Computed values

In experiments on GaP (F-43m), the shear modulus is 56.5 GPa and the Young's modulus is 142 GPa. At the PET-MAD-S 1.6 (machine-learned potential) level, wurtzite GaP in P63mc shows a shear modulus (Hill average) of 50.42 GPa, a Young's modulus (Hill average) of 124.9 GPa, an elastic constant C11 of 152.9 GPa, an elastic constant C12 of 51.05 GPa, an elastic constant C13 of 32.45 GPa and an elastic constant C33 of 179.2 GPa.
In the lab, Re (P63/mmc) shows a shear modulus of 180.44 GPa (hcp (A3)), a Young's modulus of 466 GPa (hcp), a C11 of 613 GPa (hcp, single crystal), a C12 of 270 GPa (single crystal, 298 K), a C13 of 206 GPa (single crystal, 298 K, adiabatic) and a C33 of 682.7 GPa (single crystal, 298 K). According to PET-OMat-S (machine-learned potential), hcp Re in P63/mmc has a shear modulus (Hill average) of 141.0 GPa, a Young's modulus (Hill average) of 370.5 GPa, an elastic constant C11 of 516.2 GPa, an elastic constant C12 of 254.2 GPa, an elastic constant C13 of 221.9 GPa and an elastic constant C33 of 550.1 GPa.
According to r2SCAN meta-GGA, ordered In$_{0.5}$Al$_{0.5}$Sb in R3m has a shear modulus (Hill average) of 27.05 GPa, a Young's modulus (Hill average) of 68.49 GPa, an energy relative to the P3m1 structure of -3.67 meV/atom, a Poisson's ratio (Hill average) of 0.266 and a Vickers hardness (empirical estimate) of 4.085 GPa.
According to r2SCAN+D3(BJ)-ATM, KBa$_{4}$Bi$_{3}$O in I4/mcm has a shear modulus (Hill average) of 17.83 GPa, a Young's modulus (Hill average) of 43.72 GPa, an elastic constant C11 of 51.29 GPa, an elastic constant C12 of 11.53 GPa and an elastic constant C13 of 16.65 GPa.